Calculations on Ta2Si [I4/mcm, no. 140] (-2.4% isotropic strain within the (110) plane) with WC yield a density of states within about 0.2 eV of the Fermi energy of 0.538 states/eV per atom.
With SOGGA, we obtain for Ca2VO4 [Fd-3m, no. 227] a density of states within about 0.4 eV of the Fermi energy of 0.434 states/eV per atom, a spin polarisation of the electronic states near the Fermi level of 94.54 % and a highest spin magnetic moment among all atomic sites of 0.899 Bohr magnetons.
With r2SCAN+D3(BJ), we obtain for Sn3Se4Te2 [P3m1, no. 156] a ρ of 6.043 g/cm3, an average nearest-neighbor distance of 2.778 Å, a lattice parameter along the a axis of 3.918 Å, a cell parameter along the c axis of 19.16 Å and an average distance from the Sn site to its 6 nearest neighbors of 2.795 Å.
With HSEsol, we obtain for HfZrRu2Sb2 [P-4m2, no. 115] (+1.2% [110] uniaxial strain) a calculated band gap of 0.00 eV.